formula  symmetry  case  functional  remark  result
chalcopyrite CdGeAs2  I-42d  Ru substituting for Ge, 25% Ru  AM05  -  computed HOMO-LUMO energy gap ΔEHL 0.026 eV
trigonal Cd2HgSe6Zn3  P3m1  point defect Sb_Cd (site 2 of 2), doped with 12.5% antimony  DFT (PBEsol)  doubtful: the moment doesn't fit the electron count, so bands are partly filled on this k-mesh  computed HOMO-LUMO energy gap ΔEHL 0.000 eV; computed largest eigenvalue gap in the neighborhood of the Fermi level 0.324 eV